formula & space group & system & theory & result & experiment \\
\hline
Hf4Ag3 & I4/mmm & - & DFT (r2SCAN) & atomic volume 19.9 A^3/atom & - \\
monoclinic CuSe2S7 & C2 & without spin polarization & DFT-PBE & enthalpy of formation 0.03 eV atom⁻¹ & - \\
trigonal Zr3Te2S4 & P3m1 & - & r2SCAN+rVV10 & atomic volume 25.5 A^3/atom & - \\
vacancy-ordered double perovskite Cs2TeBr6 & - & - & r2SCAN+rVV10 & crystal density 4.52 g/cm3; decomposition energy ΔEd (compound minus competing phases) -115 meV/atom; E_coh 2.69 eV atom⁻¹ & - \\
K2ZnSiS4 & I-4 & - & hybrid DFT (HSE06) & theoretical VBM–CBM gap 4.42 eV & - \\
orthorhombic NaLu3O4Cl2 & Cmcm & - & DFT-PBE & crystal density 5.97 g/cm3; E_coh 5.64 eV atom⁻¹ & - \\
hexagonal ScNbN2 & P63/mmc & - & DFT (r2SCAN) & elastic shear modulus 203 GPa; tensile modulus 491 GPa & - \\
Sr2CdUO6 & P21/c & - & hybrid DFT (HSE06) & theoretical smallest valence-to-conduction band separation at the same k-point 3.88 eV; crystal density 6.91 g/cm3 & - \\
tetragonal NaMoSi2O6 & I41/acd & - & DFT (r2SCAN) & crystal density 3.41 g/cm3; decomposition energy ΔEd (compound minus competing phases) 58 meV/atom; E_coh 5.86 eV atom⁻¹ & - \\
rhombohedral K3Mn2OsH9 & R-3m & - & r2SCAN+rVV10 & theoretical VBM–CBM gap 1.84 eV & - \\
potassium blue bronze (K3Mo10O30) & - & - & r2SCAN+rVV10 & crystal density 4.36 g/cm3; decomposition energy ΔEd (compound minus competing phases) 5 meV/atom; E_coh 5.63 eV atom⁻¹; DOS at the Fermi level 0.09 per eV per atom & - \\
tetragonal RbI & I4/m & - & hybrid DFT (HSE06) & theoretical VBM–CBM gap 4.67 eV & RbI (rocksalt, Fm-3m): band gap = 6.0 eV (80 K, direct, Γ15(3/2)-Γ1 interband threshold, optical absorption) \\